{"compound": "Y5Si2Bi", "space_group": "I4/mcm", "method": "DFT-r2SCAN", "mean Bader basin volume (Y) [Å³]": 19.3, "mean Bader basin volume (Si) [Å³]": 32.9, "mean Bader basin volume (Bi) [Å³]": 45.5}
{"compound": "CuPt5Fe4", "space_group": "P4/mmm", "method": "DFT-r2SCAN", "mean Bader basin volume (Fe) [Å³]": 10.0, "mean Bader basin volume (Pt) [Å³]": 17.6, "mean Bader basin volume (Cu) [Å³]": 10.3}